rutile (titania), vanadium on the titanium site, charge -1, spin 1, about D2h symmetry, nucleus: V with 6 O at 2.00 to 2.01 Å, part of the defect and with the most spin by r2SCAN on HSE06 geometries (remark: transition-metal guests' couplings missed their lab check; the orbital term is left out, and may be large) -> A_iso(⁵¹V) -89.2 MHz, axial anisotropy (A∥ − A_iso)/2 of the ⁵¹V hyperfine tensor 26.3 MHz
In-Ga-Zn oxide (amorphous, 1:4:1 metal atomic ratio), Ga atom (with a share of the trapped electrons; neighbours O at 1.83, 1.86 and 1.96 Å; nearest metal In at 2.62 Å; 3.91 Å from the defect) at interstitial H (charge -1; as a hydroxyl; nearest metals Zn at 2.4 Å, Ga at 2.4 Å, Ga at 2.4 Å, Ga at 2.5 Å and Ga at 2.7 Å) by DFT-r2SCAN (remark: not checked against measurements; a learned potential made the glass; metals trap two of the electrons, and in HSE06 such forms are almost never as stable as charge +1; includes a lasting rearrangement of the glass; without the cell's charged background, about 0.2 eV higher per unit of positive charge; with the core hole its sign may differ) -> initial-state Ga 1s binding energy relative to the average for gallium in the defect-free film -0.14 eV, initial-state contribution to the Ga 1s binding energy shift, referenced to the same atom with no defect present -0.59 eV
clean monoclinic ZrO2(001), ordered monolayer of the phosphonic acid C10H6F17O3P (R-PO(OH)2 → RPO3H* + H*, R = 1H,1H,2H,2H-perfluorodecyl, H* on a surface anion) by optB88-vdW on rev-vdW-DF2 geometries (remark: not checked against measurements; the surface may rebuild to a lower form; a small difference, which magnifies errors; at one density or more, protons moved, so the layer isn't quite the equation's product; at one density or more, includes a rearrangement of the surface) -> differential reaction energy per molecule from 2.48 to 3.73 molecules/nm² (negative = favorable) -4.2 eV
hydroxylated α-Al2O3 (0001) facet with bridge-bonded OH at a surface concentration of 15.3/nm², F atom (bonded to Br; accepting 2 H bonds from O; one of 3 alike) of intact adsorbed BrF3, coverage 0.73 per nm² by HSE06 ΔSCF on r2SCAN+rVV10 geometries (remark: not checked against measurements; less sure, as electrons probably drifted into a level that the hole pulls down) -> core-level F 1s binding-energy shift relative to F bonded to Br in gaseous BrF3, a mean over 3 such atoms -3.39 eV
GaAlSb2 (space group P-4m2, No. 115), rhenium on the aluminum site, an ordered alloy by DFT-HSE06 -> most positive stable charge state 1 e, lower limit of the stable charge states 0.00 e
clean (10-10) surface of GaN, surface N atom (bonded to 3 Ga, and to B of the adsorbate; level with the adsorbate-free surface's top heavy atom) beside intact adsorbed BF3, coverage 1.01 per nm² by r2SCAN+rVV10 (remark: partly dissociated, with a bond stretched by over 18%) -> min. N-Ga bond distance 1.88 angstrom, largest bond length d(N–Ga) 1.97 angstrom, interatomic distance of the N-B bond (substrate to adsorbate) 1.55 angstrom
barium titanium oxide (BaTiO3) (space group P4mm, No. 99), tetragonal perovskite structure, in shear on (011) along [100], other stresses relaxed by DFT-r2SCAN (remark: in r2SCAN the structure is unstable, or nearly so, even before it's strained) -> bond distance r_Ti–O (bond with the largest elongation, shear strain 10.5%) 2.251 angstrom, bond distance r_Ti–O (bond with the largest elongation, shear strain 14%) 2.358 angstrom, bond distance r_Ti–O (bond with the largest elongation, shear strain 15.8%) 2.432 angstrom, bond distance r_Ti–O (bond with the largest elongation, shear strain 17.5%) 2.526 angstrom, bond distance r_Ti–O (bond with the largest elongation, shear strain 21%) 2.736 angstrom
titanium monocarbide (TiC) (space group Fm-3m, No. 225), vacancy-assisted calcium migration, on Ti's site, paired with a vacancy of Ti, rich limits set by the pure elements or spontaneous vacancies, ignoring other compounds by PBEsol on r2SCAN geometries (remark: the same calculation in r2SCAN missed its lab check; an upper bound; a lower path may be missing; diffusion in real samples may be far faster) -> Ea for diffusion, equilibrium cv, Ti-rich 7.42 eV, Ea for diffusion, equilibrium cv, C-rich 6.75 eV
Si dangling bond (backed by two C and one N) with added NH2 near the interface of nitrided SiO2 on 4H-SiC(11-20), 0.7 Å into the 4H-SiC from interface 2 by HISS (remark: one site in one model; shallow levels aren't counted; a lower structure may be missing; its depth differs with its charge) -> stable charge state across the 4H-SiC band gap 0.00 e
Ta on Hf's site near the interface of monoclinic HfO2(001) on amorphous SiO2, 1.0 Å into the monoclinic HfO2 from interface 2, at a site bonded to 7 O by DFT-r2SCAN (remark: one site in one model; the same calculation in HSE06 missed its lab check) -> trap level Et(+1/0) above EV of monoclinic HfO2 4.13 eV
ferroelectric o-phase (Pca21) Hf0.5Zr0.5O2 (001) layer between two grounded O-terminated RuO2 (100) contacts, 8 cation planes thick, ordered alloy, rutile RuO2 strained to fit the film, abrupt single-domain model, polarization counted from cubic fluorite, polarized from bottom to top, with one O moved from the film's outermost layer into the electrode at the top interface, one per 79 Å², neutral cell, planes counted from the interface that the polarization points away from by r2SCAN+rVV10 (remark: not checked against measurements; the film became distorted at an interface) -> electronic density of states D(EF) in cation layer 5 1.2e-05 per eV per cation, electronic density of states D(EF) in cation layer 6 0.00013 per eV per cation
atomic hydrogen on Pt(111), the most weakly bound atom of an adsorbed layer of 10.6 H atoms/nm² (5 per cell), with the others left on the surface, most stable site by rev-vdW-DF2 -> lowest of the three H normal-mode frequencies in a rigid host 393 cm⁻¹, H vib. freq. (fixed host, 2nd highest of 3 modes) 444 cm⁻¹, H vibrational frequency (highest of three modes, frozen lattice) 2195 cm⁻¹
Zr interstitial in a-Si3N4, charge 0, mean over cells by HSE06 on r2SCAN geometries (remark: not checked against measurements; a learned potential made the glass; an electronic state is unsure; the guest binds to a flaw of the glass in some cells; a lower path may be missing) -> ΔE‡ for 10 Å migration from the lowest-energy site 5.42 eV
reaction AlH(iPr-amd)* → Al(iPr-amd)* + H* on Co(0001), iPr-amd: N,N'-diisopropylacetamidinate by rev-vdW-DF2 -> ZPE difference between transition state and initial state -0.07 eV
a free-standing (-111) film of 6 cation layers cut from monoclinic (P21/c) Hf0.5Zr0.5O2, Hf and Zr in alternate planes, with 2 H2O taken up on each face, doped with 2 N for O and 1 O vacancy per 44 Å² cell, dopants in the outermost cation layer at the face with the higher vacuum level before doping by LDA on r2SCAN+rVV10 geometries (remark: not checked against measurements; sensitive to the arrangement of H) -> vacuum-level shift on doping at the face where the level was initially higher minus that at the face where it was initially lower -0.85 eV
the reaction Mo(CH2CHCH2)Cp(CO)2* → Mo(CH2CHCH2)(CO)2* + (Cp)* on Mo(321) precovered with 1.8 CH2CHCH2 per nm², 1.67 nm² cell by harmonic transition-state theory on r2SCAN+rVV10//rev-vdW-DF2 (remark: the same calculation in rev-vdW-DF2 missed its lab check on clean surfaces' barriers; the layer rearranges into a higher form than its reference, and a lower one may exist; an adsorbate's ring lies on the surface, and has nearly left its metal; the search may have missed a lower arrangement of the layer; may be too fast, as any rise to the separated fragments isn't counted) -> log10(k1/s⁻¹), forward step, T = 200 °C 6.1, log10(k1/s⁻¹), forward step, T = 300 °C 7.3, log10(k1/s⁻¹), forward step, T = 400 °C 8.2